DFT results

1. trigonal BaAlSiH (space group P3m1), 300 K: DFT (r2SCAN) frequency below which heat is carried in 100 nm grains (50%) 83 cm-1, frequency below which heat is carried in 100 nm grains (90%) 282 cm-1
2. La4N2Te3 (space group Pnma), at 600 K: r2SCAN+rVV10 frequency below which heat is carried in 100 nm grains (50%) 38 cm-1, frequency below which heat is carried in 100 nm grains (90%) 362 cm-1
3. rhombohedral Zn3InGaO6 (space group R3m), 300 K: DFT (r2SCAN) frequency below which heat is carried in 100 nm grains (50%) 101 cm-1, frequency below which heat is carried in 100 nm grains (90%) 208 cm-1
4. cubic Ba2NiUO6 (space group Fm-3m), 600 K: r2SCAN+U frequency below which heat is carried in 100 nm grains (50%) 90 cm-1, frequency below which heat is carried in 100 nm grains (90%) 327 cm-1
5. monoclinic Al3AsTe3 (space group Cm), 300 K: r2SCAN+rVV10 frequency below which heat is carried in 100 nm grains (50%) 61 cm-1, frequency below which heat is carried in 100 nm grains (90%) 107 cm-1
6. tetragonal RbLaSe4 (space group P4/nbm), 300 K: r2SCAN+rVV10 frequency below which heat is carried in 100 nm grains (50%) 44 cm-1, frequency below which heat is carried in 100 nm grains (90%) 97 cm-1
7. rhombohedral NiIn2GeO6 (space group R3), 600 K: r2SCAN+U frequency below which heat is carried in 100 nm grains (50%) 79 cm-1, frequency below which heat is carried in 100 nm grains (90%) 202 cm-1
8. CoPtIrO6 (space group P-31c), at 600 K: r2SCAN+U frequency below which heat is carried in 100 nm grains (50%) 89 cm-1, frequency below which heat is carried in 100 nm grains (90%) 216 cm-1
9. monoclinic NbO2 (space group C2), 300 K: DFT (r2SCAN) frequency below which heat is carried in 100 nm grains (50%) 88 cm-1, frequency below which heat is carried in 100 nm grains (90%) 243 cm-1
10. rhombohedral CoO (space group R-3m), 600 K: r2SCAN+U frequency below which heat is carried in 100 nm grains (50%) 152 cm-1, frequency below which heat is carried in 100 nm grains (90%) 321 cm-1
11. monoclinic Mg(IO3)2 (space group P2_1), 600 K: DFT (r2SCAN) frequency below which heat is carried in 100 nm grains (50%) 46 cm-1, frequency below which heat is carried in 100 nm grains (90%) 137 cm-1
12. tetragonal BaMgSbF (space group P4/nmm), 600 K: r2SCAN+rVV10 frequency below which heat is carried in 100 nm grains (50%) 57 cm-1, frequency below which heat is carried in 100 nm grains (90%) 205 cm-1
13. DyNiBi (space group F-43m), at 600 K: DFT (r2SCAN) frequency below which heat is carried in 100 nm grains (50%) 73 cm-1, frequency below which heat is carried in 100 nm grains (90%) 120 cm-1
14. orthorhombic CuAlTeS (space group I2_12_12_1), 300 K: DFT (r2SCAN) frequency below which heat is carried in 100 nm grains (50%) 42 cm-1, frequency below which heat is carried in 100 nm grains (90%) 100 cm-1
15. Ca4Al6O12Te (space group I-43m), at 600 K: DFT (r2SCAN) frequency below which heat is carried in 100 nm grains (50%) 112 cm-1, frequency below which heat is carried in 100 nm grains (90%) 487 cm-1
16. orthorhombic Ga2S3 (space group Imm2), 600 K: DFT (r2SCAN) frequency below which heat is carried in 100 nm grains (50%) 67 cm-1, frequency below which heat is carried in 100 nm grains (90%) 130 cm-1
17. Sr2Pd3O8 (space group R-3m), at 300 K: DFT (r2SCAN) frequency below which heat is carried in 100 nm grains (50%) 101 cm-1, frequency below which heat is carried in 100 nm grains (90%) 273 cm-1
18. tetragonal Hf2FePtSb2 (space group I-42d), 600 K: DFT (r2SCAN) frequency below which heat is carried in 100 nm grains (50%) 64 cm-1, frequency below which heat is carried in 100 nm grains (90%) 137 cm-1
19. orthorhombic SrCa2Te3 (space group Immm), 300 K: r2SCAN+rVV10 frequency below which heat is carried in 100 nm grains (50%) 63 cm-1, frequency below which heat is carried in 100 nm grains (90%) 103 cm-1
20. tetragonal Ba2NiN2 (space group I4/mmm), 300 K: DFT (r2SCAN) frequency below which heat is carried in 100 nm grains (50%) 64 cm-1, frequency below which heat is carried in 100 nm grains (90%) 153 cm-1
21. trigonal Na3InCl6 (space group P-31c), 300 K: r2SCAN+rVV10 frequency below which heat is carried in 100 nm grains (50%) 32 cm-1, frequency below which heat is carried in 100 nm grains (90%) 123 cm-1
22. rhombohedral CaNi3(CO3)4 (space group R32), 300 K: r2SCAN+U frequency below which heat is carried in 100 nm grains (50%) 108 cm-1, frequency below which heat is carried in 100 nm grains (90%) 219 cm-1
23. cubic Pr2Sn2O7 (space group Fd-3m), 300 K: DFT (r2SCAN) frequency below which heat is carried in 100 nm grains (50%) 73 cm-1, frequency below which heat is carried in 100 nm grains (90%) 232 cm-1
24. orthorhombic ZnAlON (space group Pca2_1), 300 K: DFT (r2SCAN) frequency below which heat is carried in 100 nm grains (50%) 101 cm-1, frequency below which heat is carried in 100 nm grains (90%) 307 cm-1